Co2FeSi in Fm-3m; r2SCAN; crystal density: 7.63 g/cc; formation energy ΔE_cp relative to the most competing phases: -54 meV/atom; E_coh: 5.11 eV atom⁻¹; DOS(E_F): 0.17 per eV per atom
ScNi2 in Fd-3m; r2SCAN; crystal density: 6.71 g/cc; formation energy ΔE_cp relative to the most competing phases: -65 meV/atom; E_coh: 4.93 eV atom⁻¹; DOS(E_F): 0.63 per eV per atom